wurtzite AlN (P63mc), B on Al's site next to interstitial N, charge +1, spin 1, about Cs symmetry, nucleus: N with 1 B at 1.61 Å and 3 Al at 1.90 to 1.96 Å, 2.45 Å from the atom with the most spin, mean of 2 alike by DD-PBE0 on HSE06 geometries (remark: the ground state is unsure) => ¹⁴N isotropic hyperfine coupling constant 4.78 MHz, ¹⁴N anisotropic hyperfine constant b (A∥ = a + 2b) 1.23 MHz, ¹⁴N NQCC 1.41 MHz, Voronoi spin population of the atom 0.041 electrons